When Mn3InGaAl [Pm, #6] is calculated with r2SCAN, the mean atomic volume is 15.5 Å³/atom.
We ran r2SCAN on UPd5Al2 [Fmmm, #69] and found that its density of states N(E) averaged over approximately E_F ± 0.4 eV is 0.638 states/eV per atom, its spin polarization near E_F is 61.01 % and its largest local magnetic moment (spin contribution) is 2.321 μB.
We ran PBEsol on the (001) surface plane of LiFeSn2O6 [C2/c, #15] (slab thickness = 5.5 Å) (remark: not the ground state) and found that its ionization potential (IP) is 6.13 eV.
We ran HSE06 on nickel-site iron (Fe(Ni)) in CoNi2Cu3Al6 [Cmmm, #65] (1 out of 4) and found that its density of states N(E) averaged over approximately E_F ± 0.4 eV is 0.199 states/eV per atom and its spin polarization near E_F is -13.91 %.
When the neutral oxygen interstitial (O(i)) in La3Au2Ag3 [P-62m, #189] (24 atoms/cell) is calculated with r2SCAN, the maximum atomic displacement in the host lattice is 0.612 Å.
When vanadium-site tin (Sn(V)) (site 1 of 2) in MgV2ZrO6 [R3, #146] (1 out of 8) is calculated with BLYP, the M_tot per cell is 15 μB and the largest local magnetic moment (spin contribution) is 1.988 μB.
We ran PBEsol on the (001) surface plane of Au2Ag3Zn6 [C2/m, #12] (slab thickness = 10.0 Å) and found that its surface energy σ is 0.97 J m⁻².
When the (110) surface plane of CoPtCu [P4mm, #99] (slab thickness = 3.8 Å) is calculated with HSE06 (remark: doubtful: it includes the strain energy of another functional's geometry), the surface energy σ is 1.68 J m⁻².